Calculated properties

Crystal & Case & Theory & Remark & top-interface CBO shift from the stoichiometric-interface value [eV] \\
\hline
a shorted capacitor of polar (Pca21) Hf0.5Zr0.5O2 (001) between N-ended TiN(111) electrodes & 8 cation planes thick, ordered alloy, rock-salt TiN strained to fit the film, abrupt single-domain model, polarization counted from cubic fluorite, with 1/2 H added for each outermost cation at its top interface, polarized toward the top interface & PBEsol on r2SCAN+rVV10 geometries & not checked against measurements; an electrode reconstructed; an electrode reconstructed in the reference capacitor & -0.27 \\